DFT results

| crystal | symmetry | theory | remark | energy of mixing from GeO2 and TiO2 in the P42/mnm structure [meV/atom] |
|---|---|---|---|---|
| orthorhombic Ti$_3$GeO$_8$ | Immm, No. 71 | MACE-MPA-0 (machine-learned potential) | doubtful: the cell and its end members may not have kept one structure | 7.528 |